Computed values

PBEsol run on Ti3NbN4 (titanium niobium nitride) (space group Pmm2, no. 25) finished: electronic density of states near the Fermi level (within about 0.2 eV) = 0.672 states/eV per atom, degree of spin polarisation around EF = 4.60 %, shear modulus (VRH average) = 178.2 GPa, modulus of elasticity (Hill average) = 442.4 GPa, largest local spin magnetic moment μ_spin = 0.331 μ_B, VRH Poisson's ratio = 0.241